DFT results

At the r²SCAN+rVV10 level, Li3Y2PuTe6 (C2/m) shows a magnetic moment of 0.0 μB per atom.
According to DFT (r2SCAN), Ca6Rh2In (Immm) has a magnetic moment of 0.0 μB per atom.
At the DFT (r2SCAN) level, Nb$_{2}$(PO$_{4}$)$_{3}$ (C2/c) shows a magnetic moment of 0.1 μB per atom.
According to DFT (r2SCAN), NaAmO2 (I41/amd) has a magnetic moment of 1.5 μB per atom.
At the DFT (r2SCAN) level, Ce6Pd12In5 (P63/mcm) shows a magnetic moment of 0.1 μB per atom.
According to r²SCAN+rVV10, Cs$_{2}$TaBr$_{4}$F$_{2}$ (C2/m) has a magnetic moment of 0.0 μB per atom.
According to DFT (r2SCAN), Ti$_{5}$Pd$_{4}$In (Pmmm) has a magnetic moment of 0.0 μB per atom.
According to DFT (r2SCAN), Ni$_{3}$Co$_{2}$Se$_{8}$ (C2/m) has a magnetic moment of 0.0 μB per atom.
At the r²SCAN+U level, Cs$_{2}$AgCo$_{3}$F$_{12}$ (C2/m) shows a magnetic moment of 0.2 μB per atom.
According to r²SCAN+rVV10, LiBaUTe$_{3}$ (Cmcm) has a magnetic moment of 0.5 μB per atom.
According to r²SCAN+U, Sr$_{4}$Ca$_{4}$Mn$_{7}$FeO$_{24}$ (Cm) has a magnetic moment of 0.2 μB per atom.
According to DFT (r2SCAN), Ti$_{3}$VN$_{4}$ (Pm$\bar{3}$m) has a magnetic moment of 0.0 μB per atom.
According to DFT (r2SCAN), Zr6Fe2Zn (Immm) has a magnetic moment of 0.0 μB per atom.
At the DFT (r2SCAN) level, Ni$_{4}$AuS$_{8}$ (F$\bar{4}$3m) shows a magnetic moment of 0.0 μB per atom.
At the DFT (r2SCAN) level, Y$_{2}$ScZn$_{2}$ (Immm) shows a magnetic moment of 0.2 μB per atom.
According to r²SCAN+U, calcium manganate (Cmcm) has a magnetic moment of 0.6 μB per atom.
At the DFT (r2SCAN) level, K$_{3}$AmSb$_{2}$O$_{6}$ (P$\bar{3}$m1) shows a magnetic moment of 0.5 μB per atom.
At the DFT (r2SCAN) level, Gd$_{5}$Ge$_{3}$C (P6$_{3}$/mcm) shows a magnetic moment of 0.0 μB per atom.
According to DFT (r2SCAN), Cr$_{3}$N$_{2}$ (R$\bar{3}$c) has a magnetic moment of 0.4 μB per atom.
According to DFT (r2SCAN), PaNi$_{2}$H$_{6}$ (P6/mmm) has a magnetic moment of 0.2 μB per atom.
At the DFT (r2SCAN) level, WNiPd$_{4}$ (C2/c) shows a magnetic moment of 0.1 μB per atom.
At the r²SCAN+U level, AcCr$_{4}$Am$_{3}$O$_{12}$ (Pm) shows a magnetic moment of 0.9 μB per atom.
According to DFT (r2SCAN), PuAu$_{2}$Zn (R$\bar{3}$m) has a magnetic moment of 0.0 μB per atom.
At the DFT (r2SCAN) level, Tl$_{2}$AmP$_{4}$O$_{12}$ (I$\bar{4}$) shows a magnetic moment of 0.4 μB per atom.